With HISS, we obtain for F on O's site in monoclinic HfO2 (space group P21/c) (on the O site with 3 Hf neighbours at a mean 2.08 Å, net spin 1 μB at charge 0 and 0 μB at charge -1) (remark: this method missed its lab check) a transition level above valence band (0/-1) of 6.44 eV and a transition level below conduction band (0/-1) of 0.14 eV.